Calculated properties

DD-PBE0 on HSE06 geometries run on ZrSiO4 (I41/amd), vacancy of O next to a vacancy of Si, charge -1, spin 1/2, about C1 symmetry, nucleus: Zr with 8 O at 1.92 to 2.38 Å, 4.51 Å from the atom with the most spin (remark: this charge is never the stable one; the isotropic part is numerically unsure by about 3 MHz; the isotropic part lacks core polarization) finished: ⁹¹Zr Fermi contact term A_iso = -3.81 MHz
rev-vdW-DF2 run on MoH2Cp2* → MoH2(Cp)* + (Cp)* on Mo(110) at an O precoverage of 11.4 nm⁻², A = 1.75 nm² (remark: this method missed its lab check on clean surfaces' barriers; the layer has a lower arrangement that the search missed; the barrier may be far too high, as the path may not begin at the reactant's lowest pose; the saddle has no imaginary mode on a rigid slab; the layer rearranges into a higher form than its reference, and a lower one may exist) finished: apparent activation energy relative to the gas-phase reactant = -1.53 eV
DFT-r2SCAN run on amorphous 2:1:3 indium-gallium-zinc oxide, O atom (bonded to 1 In and 3 Zn; 2.72 Å from the defect) at interstitial H (charge -1; as a hydroxyl; nearest metals Zn at 2.3 Å, Zn at 2.4 Å, Ga at 2.7 Å, Zn at 2.9 Å and Ga at 3.0 Å) (remark: such values missed their lab check; a learned potential made the glass; it may ionize in a larger cell; metals trap two of the electrons, and in HSE06 such forms are almost never as stable as charge +1) finished: C_Q (e²qQ/h) of ¹⁷O = 4.94 MHz, η_Q = 0.30
DFT-PBEsol run on argutite (GeO2), Pt_i defect, in the lowest-energy configuration along its migration path (remark: not checked against measurements) finished: lowest eigenvalue of the elastic dipole tensor in charge state +2, with the Fermi level at the VBM (positive for lattice expansion) = 29.7 eV, median eigenvalue of P_ij for q = +2 and E_F = E_v (positive = lattice expansion) = 33.4 eV, largest elastic dipole eigenvalue at charge +2, Fermi energy at the valence-band maximum (positive if the lattice expands) = 43.3 eV
DFT-r2SCAN run on Pd diffusion along the [1-210] symmetric tilt boundary with a (10-12) boundary plane in hcp Ru (remark: this method missed its lab check) finished: segregation energy, E_seg, with respect to the most stable bulk site in Ru (negative for attraction) = -0.33 eV
RPBE run on Fe ad-cluster of 5 atoms on Ta(110), lowest-energy structure found, unreacted with the surface (remark: the same calculation in r2SCAN+rVV10 missed its lab check) finished: binding energy per atom relative to isolated adatoms (positive = bound) = 0.13 eV, ΔE for detaching one adatom to infinite separation on the surface = 0.17 eV, E/atom above the bulk metal = 0.16 eV, per-atom atomization energy of the supported cluster, to free atoms and the bare surface = 4.11 eV, energy required to break up into separate 3- and 2-atom clusters on the surface = 0.30 eV
DD-RSH-CAM run on MgZnSe2 (P-4m2), B on Se's site, an ordered alloy finished: E(0/1-) - E_VBM = 2.09 eV, E_CBM - E(0/1-) = 1.66 eV, E(1-/2-) - E_VBM = 3.34 eV, E_CBM - E(1-/2-) = 0.41 eV
rev-vdW-DF2//r2SCAN+rVV10 run on (110) MgF2 surface, ligand transfer F* + HCOOH → HCOO* + HF, which hands HCOO to a top Mg atom (originally bonded to 5 F), cell area 1.58 nm² (remark: r2SCAN+rVV10 missed its lab check on barriers; a lower path may exist) finished: activation barrier relative to the adsorbed state = 1.22 eV, transition-state energy relative to the separated reactants = -0.18 eV, reverse barrier from the adsorbed products = 1.23 eV, overall barrier including desorption (largest rise from any state to a later one) = 1.22 eV
r2SCAN+rVV10 run on zinc blende AlN with Fe on 16.7% of the cation sites, stress-free, one quasi-random Al40Fe8N48 cell (remark: an electronic state is unsure) finished: average Bader charge per Al atom = 2.49 e, average Bader charge per Fe atom = 1.51 e, average Bader charge per N atom = -2.33 e
LAK on r2SCAN geometries run on amorphous Ga-Zn mixed oxide with a molar Ga-to-Zn ratio of 1:2, O atom (bonded to 1 Ga and 2 Zn; 3.46 Å from the defect) at interstitial H (charge +1; as a hydroxyl; nearest metals Ga at 2.5 Å, Zn at 2.6 Å, Zn at 2.7 Å, Ga at 2.8 Å and Zn at 3.0 Å) (remark: such values missed their lab check; a learned potential made the glass; includes a lasting rearrangement of the glass; the sign means little, as η is near 1) finished: C_Q (e²qQ/h) of ¹⁷O = 4.75 MHz
DFT-r2SCAN run on tetragonal (P42/nmc) ZrO2 with La on 6.25% of the cation sites, compensating vacancies on 1.56% of the O sites and uncompensated vacancies on 3.12% of the O sites, stress-free, one quasi-random Zr30La2O61 cell (remark: the same calculation in r2SCAN+rVV10 missed its lab check) finished: E − E_Pca2_1 = -11.1 meV per formula unit
PBEsol ΔSCF on r2SCAN+rVV10 geometries run on hydrogen-terminated silicon (111) with one hydrogen atom on each outermost silicon atom, surface Si atom (bonded to 3 Si, and to O of the adsorbate; level with the adsorbate-free surface's top heavy atom) beside reacted acetone (turned into C3H7O (with H from the slab, on Si)), 0.87 nm⁻² coverage (remark: other products may be lower) finished: Si 2p3/2 binding energy (referenced to the vacuum level of the adsorbate-free surface, calibrated to one measured line) = 104.76 eV, silicon 2p3/2 core-electron binding energy shift (ΔCEBE) from the same level in the substrate = 0.63 eV
PBEsol ΔSCF on r2SCAN+rVV10 geometries run on surface-fluorinated (-111)-oriented monoclinic HfO2 (fluorine areal density 18.3 nm⁻²), surface Hf atom (bonded to 3 O, 4 F and H; 2.2 Å below the adsorbate-free surface's top heavy atom) beside intact adsorbed SiH3(NiPr2), 0.76 nm⁻² coverage (remark: its lab check passed, but had no case like this; the surface is metastable, as it has a lower form; a bond of the surface opens; less sure, as electrons probably drifted into a level that the hole pulls down; less sure for a transition metal in a compound) finished: hafnium 4f7/2 core-electron binding energy shift (ΔCEBE) from the same level in the substrate = 0.64 eV
DFT-PBEsol run on amorphous InGaZnO4 with 6.9 OH per nm², band of the antisymmetric Zn-O stretch of O bonded to Al and two Zn (mixed with the skeletal bend at Al bonded to two Cl and two O; one mode per cell) at the reacting site before the step O-AlCl2* + H2O → O-AlCl(OH)* + HCl (earlier: AlCl3 monomer binds at O-H and loses Cl as HCl), 1.2 nm² cell (remark: such values missed their lab check in r2SCAN+rVV10; one small patch, and a learned potential made the glass) finished: vibrational frequency in the harmonic approximation = 464 cm-1
optB88-vdW//rev-vdW-DF2 run on reaction cyclo[CH2CH2CH2CH2CH]* → cyclo[CH2CH2CH2CHCH]* + H* on Al/Cu-terminated θ-CuAl2(101) (remark: not checked against measurements) finished: reaction energy with each species adsorbed separately = 0.57 eV
r2SCAN+rVV10 on rev-vdW-DF2 geometries run on bare hexagonal La2O3(0001), ordered monolayer of the sulfonic acid C12H26O3S (R-SO3H → RSO3* + H*, R = dodecyl, H* on a surface anion), 4.99 molecules per nm², 2 per cell (remark: not checked against measurements; includes a rearrangement of the surface) finished: energy change per molecule on reaction of the gas with the uncoated surface (negative if energy is released) = -3.07 eV
RPBE//rev-vdW-DF2 run on the reaction Rh(acac)(cod)* → Rh(CH3C(O)CHC(CH2)O)(cod)* + H* on Rh(111) precovered with 5.7 CO per nm², 1.57 nm² cell, acac: acetylacetonate, cod: 1,5-cyclooctadiene finished: difference in gas-referenced transition-state energy between the covered and clean surfaces (covered − clean) = 0.78 eV
DFT-HSE06 run on zinc blende InSb, Bi_In defect, each chemical potential set to the energy per atom of the pure element (remark: an unsure finite-size correction; not checked against measurements) finished: defect formation energy of the 0 charge state for E_F at the valence band edge = 1.55 eV
DFT-r2SCAN run on amorphous In-Ga mixed oxide with a molar In-to-Ga ratio of 1:1, In atom (bonded to 5 O; to 6 O without the defect; 2.41 Å from the defect) at an O vacancy holding one H (charge -1; as H on metal; the missing O was bonded to 3 In and 1 Ga; nearest metals Ga at 1.5 Å, In at 2.4 Å, In at 2.4 Å, In at 2.5 Å and Ga at 3.6 Å) (remark: not checked against measurements; a learned potential made the glass; it may ionize in a larger cell; metals trap two of the electrons, and in HSE06 such forms are almost never as stable as charge +1; without the cell's charged background, about 0.2 eV higher per unit of positive charge; with the core hole its sign may differ) finished: initial-state In 1s core-level binding energy shift relative to the In average in the defect-free film = 0.30 eV, initial-state In 1s core-level shift (CLS) from the same atom's binding energy in the pristine structure = 0.55 eV
r2SCAN+rVV10 run on Si2Cl6 adsorbed on germanium (100)-(2×1) terminated with one H per dimer atom, molecular adsorption, coverage 0.78 nm⁻² finished: deformation energy of the substrate = 0.02 eV, energy cost of distorting the adsorbate from its free geometry to its adsorbed geometry = 0.09 eV, adsorbate-surface interaction energy relative to the deformed fragments = -0.60 eV, nonlocal dispersion contribution to the adsorption energy = -0.47 eV
optB88-vdW//rev-vdW-DF2 run on reaction Ti(N(CH3)2)3(Cp)* → Ti(N(CH3)2)2(Cp)* + N(CH3)2* on Si-terminated C54-TiSi2(111) precovered with 2.8 (Cp) per nm², A = 1.82 nm² (remark: the same calculation in rev-vdW-DF2 missed its lab check on clean surfaces' barriers; it binds differently on the clean surface) finished: difference in gas-referenced transition-state energy between the covered and clean surfaces (covered − clean) = 1.00 eV
HSE06 on r2SCAN geometries run on F-43m GaP with [Te_P] = 1.5×10²¹ cm⁻³ (6.25% of P sites), neutral dopants in a periodic supercell, undoped r2SCAN lattice parameters, without SOC (remark: this method missed its lab check) finished: rigid-band electron optical effective mass of the undoped host at equal carrier density = 0.411 m₀, unscreened ħω_p (undoped host, rigid bands, same electron concentration) = 2.28 eV
PBEsol ΔSCF on r2SCAN+rVV10 geometries run on a-Al2O3 functionalized with OH at 7.2 groups/nm², N atom (in C8H25N4Zr; bonded to H, 2 C and Zr) of reacted Zr(NMe2)4 (turned into C8H25N4Zr (with H from the slab, on O)), 0.45 nm⁻² coverage (remark: its lab check passed, but had no case like this; one small patch, and a learned potential made the glass; the surface is metastable, as it has a lower form; other products may be lower) finished: N 1s binding energy (referenced to the vacuum level of the adsorbate-free surface, calibrated to one measured line) = 404.44 eV
r2SCAN+rVV10 run on otherwise clean InP(110) surface, reaction CH3* + H* → CH4(g) (recombinative desorption) at two top atoms that face each other across a trough (In-CH3 and P-H), surface supercell of 1.47 nm² finished: TS distance between the C and H atoms that become bonded = 1.56 Å, transition-state interatomic distance of the In–C bond broken in the reaction = 2.41 Å, transition-state interatomic distance of the P–H bond broken in the reaction = 1.66 Å, lower bound on the magnitude of the imaginary frequency at the transition state = 1202 cm-1